DFT results

- one Se atom on a free-standing h-BN sheet, one layer thick, with a 21.8° tilt boundary of pentagonal and heptagonal rings containing B–B bonds, landing site on approach from the lower side, the relaxed defect's two faces being inequivalent (one labelled upper): r2SCAN+rVV10 (remark: the gap may be that of the cell's other boundary) theoretical gap between the filled and empty levels at Γ (in a periodic sheet of 96 atoms) 2.79 eV
- antipolar orthorhombic (Pbca) ZrO2 with Be on 3.12% of the cation sites and compensating vacancies on 1.56% of the O sites, clamped to the polar phase's (111) plane at +2% biaxial strain, in its own lowest orientation, one quasi-random Zr31BeO63 cell: DFT-r2SCAN (remark: not checked against measurements) energy relative to the polar Pca21 film 21.3 meV per formula unit
- zinc-blende InP, Tc substitutional on In, lowest-energy configuration for each charge state: DFT-HSE06 isotropic principal value of the elastic dipole (positive if it expands the crystal) (charge +2, Fermi level at the valence band top) -3.3 eV
- reaction Cu(Me-amd)* + H* → Cu* + HMe-amd* on Al/Cu-terminated θ-CuAl2(101), HMe-amd: N,N'-dimethylacetamidine, Me-amd: N,N'-dimethylacetamidinate: optB88-vdW//rev-vdW-DF2 (remark: this method puts whole depositions too far uphill) reaction energy (each species adsorbed separately) 0.58 eV
- amorphous In-Ga-Zn oxide (In:Ga:Zn = 1:4:1), In atom (with a share of the trapped electrons; neighbours O at 2.16, 2.20 and 2.28 Å; nearest metal Ga at 2.83 Å; 2.54 Å from the defect) at interstitial H (charge -1; as a hydroxyl; nearest metals Ga at 2.4 Å, Ga at 2.5 Å, In at 2.5 Å, Ga at 3.3 Å and Ga at 3.5 Å): HSE06 ΔSCF on r2SCAN geometries (remark: not checked against measurements; a learned potential made the glass; the structure isn't a minimum in HSE06; metals trap two of the electrons, and in HSE06 such forms are almost never as stable as charge +1; includes a lasting rearrangement of the glass; without the cell's charged background, about 0.2 eV higher per unit of positive charge) core-level In 3d binding-energy shift (relative to its element's mean in the defect-free film) -0.77 eV
- reaction Ru(hfac)2(CO)2* → Ru(hfac)(CO)2* + hfac* on Ru(0001) precovered with 5.0 O per nm², 1.59 nm² cell, hfac: hexafluoroacetylacetonate: RPBE//rev-vdW-DF2 (remark: the barrier may be too high, as the path starts above the reactants' lowest state; DFT didn't follow the whole path; the reactant is unbound in this method, so this means little) activation barrier from the adsorbed reactant 1.02 eV
- aqueous cleavage of the Sn-O bond of Sn(OH)₃-OIn(OH)₂(H₂O) (a cluster model of an oxide of In, Ga, Zn or Sn, such as IGZO or ITO) by HCl, 3 extra explicit H2O, [preassociated etchant] = 1 M, via initial coordination of the entering group to the metal: ωB97M-V/SMD//B3LYP-D4 (remark: this method missed its lab check; the metal has fewer neighbors than in many solids, so may react far more easily than its film; the metal may hold too few waters; ωB97M-V's barriers on metals are below measured ones; forms with a further bridge, which can be much lower, were left out) gas-phase electronic part of the Gibbs energy barrier at 25 °C -0.1 kJ/mol, continuum solvation part of the Gibbs energy barrier at 25 °C 49.7 kJ/mol, zero-point part of the Gibbs energy barrier at 25 °C -0.6 kJ/mol, thermal enthalpy part of the Gibbs energy barrier at 25 °C -1.3 kJ/mol, entropic (-TΔS) part of the Gibbs energy barrier at 25 °C 2.7 kJ/mol
- gallium zinc oxide (amorphous, 1 Ga per 2 Zn), Zn atom (bonded to 4 O; 3.34 Å from the defect) at an O vacancy holding one H (charge -1; as H on metal; the missing O was bonded to 1 Ga and 3 Zn; nearest metals Zn at 1.8 Å, Zn at 1.9 Å, Ga at 2.3 Å, Zn at 2.4 Å and Zn at 3.3 Å): DFT-r2SCAN (remark: not checked against measurements; a learned potential made the glass; metals trap two of the electrons, and in HSE06 such forms are almost never as stable as charge +1; includes a lasting rearrangement of the glass; without the cell's charged background, about 0.2 eV higher per unit of positive charge; with the core hole its sign may differ) initial-state Zn 1s binding-energy shift (relative to its element's mean in the defect-free film) -0.18 eV, initial-state Zn 1s binding-energy shift (relative to the same atom without the defect) -0.06 eV